Calculated properties

Task: estimate the r2SCAN+U result for orthorhombic lithium iron tungsten oxide (LiFe2WO6) in Fdd2.
Answer: volume 10.8 Å³ per atom

Q: What does r2SCAN give for VFeP in Pnma?
A: The volume is 11.3 Å³ per atom.

Task: estimate the r2SCAN result for tetragonal CoRu2Ga2Al intermetallic in P4/mmm.
Answer: volume 12.9 Å³ per atom

Q: What does r2SCAN+U+rVV10 give for tetragonal rubidium barium chromium fluoride (RbBa2Cr2F11) in I4/mmm?
A: The volume is 16.4 Å³ per atom.